First-principles data

With optPBE-vdW, we obtain for P substituting for N (next to 1 Nb and 5 Ti) in Ti4Nb3C3N4 [I4mm] (12.5% P) a DOS within ~0.4 eV of E$_{F}$ of 0.425 states/eV per atom.

Calculations on a neutral S vacancy in Pd3Tl2S2 [R-3m] (28-atom cell) with HSE12s yield a DOS within ~0.4 eV of E$_{F}$ of 0.402 states/eV per atom.

With DFT-PBEsol, we obtain for L12 Ni$_{3}$Sn a DOS within ~0.4 eV of E$_{F}$ of 0.838 states/eV per atom.

Calculations on the (11-20) surface of CoNi4Cu3 [P3m1] (3.7 Å film) with SOGGA yield a net spin moment of 0.59 μB per atom.

With r2SCAN+D3(BJ), we obtain for Mg$_{3}$Sc$_{4}$Cu(110) surface [P4/mmm, no. 123] (11.5-Å-thick slab) a work function of 3.52 eV.

With DFT-r2SCAN, we obtain for the (110) surface of NpTe [Fm-3m] (10.8 Å film) a γ$_{surf}$ of 0.39 J m⁻².

Calculations on Hf substituting for Sc in ScNi2 [Fd-3m] (1 in 8) with DFT-r2SCAN (remark: doubtful: the average over energy may be far from the value at the Fermi level itself, and can even change the other way) yield a DOS within ~0.4 eV of E$_{F}$ of 0.741 states/eV per atom.

Calculations on a substitutional Zn impurity at the Ga site in MgIn$_{9}$Ga$_{2}$ [P4/mmm, no. 123] (sublattice concentration 1/4) with PET-OMAD-S (machine-learned potential) yield a substitution energy E$_{sub}$ of 0.21 eV.

With DFT-r2SCAN, we obtain for a substitutional Hf impurity at the Sr site in SrTa$_{2}$O$_{6}$ [Pnma, no. 62] (sublattice concentration 1/4) (remark: doubtful: the moment doesn't fit the electron count, so bands are partly filled on this k-mesh) a total magnetic moment per cell of 0.667 μ_B and a maximum spin magnetic moment on a single atom of 0.121 μ_B.

With DFT-PBEsol, we obtain for HfWO$_{4}$(100) surface [Cmmm, no. 65] (13.5-Å-thick slab) a work function of 4.71 eV.

When I (Cmce) is measured, the band gap is 1.3 eV. With PBEsol+D3(BJ), we obtain for I [Cmcm, no. 63] a theoretical widest band gap in the vicinity of the Fermi level of 1.107 eV and a theoretical E$_{LUMO}$ − E$_{HOMO}$ of 1.107 eV.

With DFT-r2SCAN, we obtain for a neutral Na vacancy defect (site 2 of 3) in Na$_{3}$LuCl$_{6}$ [R3, no. 146] (30 atoms per supercell) a total magnetic moment per cell of 1 μ_B and a maximum spin magnetic moment on a single atom of 0.164 μ_B.

Calculations on CaY$_{2}$AlO [P4/mmm, no. 123] with DFT-r2SCAN yield a C$_{33}$ of 139.7 GPa, a C$_{44}$ of 59.33 GPa, a polycrystalline Poisson's ratio ν (Hill average) of 0.205, a longitudinal sound velocity v$_{l}$ (polycrystalline) of 6.170 km s⁻¹, an isotropic aggregate V$_{S}$ of 3.760 km s⁻¹ and a θ$_{D}$ from elastic constants of 446.3 K.

With DFT-PBEsol, we obtain for a (110) thin film of MgYPdAu (ca. 12 Å thick) a theoretical bandgap energy of 0.00 eV.

With PBE0-1/3, we obtain for a neutral Ac vacancy defect in MgAc$_{2}$O$_{4}$ [I4/mmm, no. 139] (35 atoms per supercell) a theoretical widest band gap in the vicinity of the Fermi level of 3.837 eV, a theoretical E$_{LUMO}$ − E$_{HOMO}$ of 1.642 eV, a total magnetic moment per cell of 3 μ_B and a maximum spin magnetic moment on a single atom of 0.752 μ_B.

With MACE-MPA-0 (machine-learned potential), we obtain for a neutral Ag vacancy defect in YPtAg$_{2}$ [I4/mmm, no. 139] (36-atom cell, chemical potentials of the pure elements) a formation energy E$_{f}$ of 0.74 eV.

Calculations on a substitutional Pb impurity at the Al site (site 3 of 3) in Al$_{4}$CO$_{4}$ [Cmc2$_{1}$, no. 36] (Pb doping level: 12.5%) with DFT-r2SCAN yield a total magnetic moment per cell of 1 μ_B and a maximum spin magnetic moment on a single atom of 0.381 μ_B.

Calculations on Ba$_{3}$Au(11$\bar{2}$0) surface [R$\bar{3}$m, no. 166] (6.9-Å-thick slab) with MVS yield a work function of 2.34 eV.

With DFT-HSE06, we obtain for a substitutional Sn impurity at the Al site in Ga$_{2}$AlAsSe$_{3}$ [Cm, no. 8] (sublattice concentration 1/6) a theoretical widest band gap in the vicinity of the Fermi level of 0.914 eV and a theoretical E$_{LUMO}$ − E$_{HOMO}$ of 0.000 eV.

Calculations on Au$_{4}$Cu$_{5}$Zn(100) surface [C2/m, no. 12] (13.4-Å-thick slab) with DFT-HSE06 (remark: doubtful) yield a DOS within ~0.2 eV of E$_{F}$ of 0.238 states/eV per atom.

With DFT-PBEsol, we obtain for a neutral W-on-Mo antisite defect (next to 6 Mo and 2 W) in WMo$_{8}$ [I4/mmm, no. 139] (27 atoms per supercell) a DOS within ~0.4 eV of E$_{F}$ of 0.626 states/eV per atom.

With GAM, we obtain for an ultrathin sheet of TiCo$_{2}$Se$_{3}$ [P2$_{1}$/m, no. 11] (1L) (remark: doubtful: it includes the strain energy of another functional's geometry) a ΔH$_{f}$ of -0.27 eV/atom.

With r2SCAN+rVV10, we obtain for the (001) surface of Mn2Fe [C2/c] (7.8 Å film) a work function of 5.10 eV.

Calculations on SrPb2SnO [P4/mmm] with DFT-r2SCAN yield a ρ$_{calc}$ of 8.205 g cm⁻³, an average nearest-neighbor distance ⟨d$_{NN}$⟩ of 2.720 Å, a lattice constant a of 5.109 Å, a unit cell dimension c of 4.936 Å, an average bond length from Sr to its 2 closest atoms of 2.468 Å and an average bond length from Pb to its 2 closest atoms of 2.555 Å.